Simulation summary

formula & case & functional & remark & result \\
\hline
tetragonal (P42/nmc) ZrO2 with Y on 6.25% of the cation sites and compensating vacancies on 1.56% of the O sites & clamped to the polar phase's (111) plane at +3% biaxial strain, in its own lowest orientation, one quasi-random Zr30Y2O63 cell & r2SCAN+rVV10 & the tetragonal cell is distorted, and is tetragonal only on average & average AIM (Bader) charge of Y 2.27 e; average AIM (Bader) charge of Zr 2.69 e; average AIM (Bader) charge of O -1.35 e \\
Y-doped antipolar orthorhombic Pbca Hf$_{0.5}$Zr$_{0.5}$O$_{2}$ with 6.25% Y on the cation sites and 1.56% charge-compensating O vacancies on the O sites & clamped to the polar phase's (111) plane at +2% biaxial strain, in its own lowest orientation, one quasi-random Hf15Zr15Y2O63 cell & r2SCAN+rVV10 & - & average AIM (Bader) charge of Y 2.25 e; average AIM (Bader) charge of Hf 2.73 e; average AIM (Bader) charge of Zr 2.69 e; average AIM (Bader) charge of O -1.36 e \\